crystal  system  method  remark  result
GaN(0001) with 3/4 ML OH and 1/4 ML H₂O on the top-layer Ga atoms  reaction O-H* + MoF6 → O-MoF5* + HF, 1.05 nm² periodic slab model  r2SCAN+rVV10  the polar slab has an unscreened field; the slab has a lower form  H-F distance at the transition state (a bond that the reaction forms) 1.05 Å; Mo-O distance at the transition state (a bond that the reaction forms) 1.79 Å; O-H distance at the transition state (a bond that the reaction breaks) 1.30 Å; Mo-F distance at the transition state (a bond that the reaction breaks) 2.92 Å; lower bound on the transition state's imaginary frequency 95 cm-1; zero-point correction to the transition-state energy (relative to the separated reactants) 0.01 eV
Si-OH/Ge-H-terminated Si₀.₅Ge₀.₅(100), every dimer having OH on its Si and H on its Ge, on alternate sides of the row  reaction O-H* + MoF6 → O-MoF5* + HF, 1.22 nm² periodic slab model  r2SCAN+rVV10  one random arrangement of the alloy  H-F distance at the transition state (a bond that the reaction forms) 1.14 Å; Mo-O distance at the transition state (a bond that the reaction forms) 2.13 Å; O-H distance at the transition state (a bond that the reaction breaks) 1.19 Å; Mo-F distance at the transition state (a bond that the reaction breaks) 2.14 Å; lower bound on the transition state's imaginary frequency 415 cm-1; zero-point correction to the transition-state energy (relative to the separated reactants) -0.06 eV
wurtzite CoO(0001) with 5.7 bridging OH per nm² (a model of cobalt's native oxide), carrying the product of MoOF4 → MoOF3* + F*  reaction MoOF3* + H2 → MoHOF2* + HF, 1.40 nm² cell  r2SCAN+rVV10  the precursor's own reaction is doubtful; the saddle covers only part of the step  H-F distance at the transition state (a bond that the reaction forms) 1.92 Å; Mo-H distance at the transition state (a bond that the reaction forms) 2.30 Å; H-H distance at the transition state (a bond that the reaction breaks) 0.76 Å; Co-F distance at the transition state (a bond that the reaction breaks) 1.93 Å; Mo-F distance at the transition state (a bond that the reaction breaks) 2.80 Å; lower bound on the transition state's imaginary frequency 141 cm-1